DFT results

With GGA-PBE, we obtain for Ga$_2$AlPAs$_2$ in No. 6 (+2% biaxial strain in the (001) plane) a m$_e$* of 0.17 mₑ.
With rVV10, we obtain for TlInAsBr in No. 69 (-1% biaxial strain in the (100) plane) an electronic density of states at the Fermi level N(E$_F$) of 0.258 states/eV per atom.
With rev-vdW-DF2, we obtain for WMoS$_2$Se$_2$ in No. 6 (+1.5% biaxial strain in the (001) plane) a reciprocal of the direction-averaged inverse hole effective mass of 0.755 mₑ, a strain-induced change in total energy of 6.190 meV/atom and a half-trace of the in-plane stress tensor (compression negative) of 3.504 GPa.
Calculations on Tl$_2$CO in No. 156 with GGA-PBEsol yield a near-Fermi-level density of states (DOS, window half-width ≈ 0.2 eV) of 0.211 states/eV per atom and a ⟨v$_F$⟩ of 4.719 10⁵ m/s.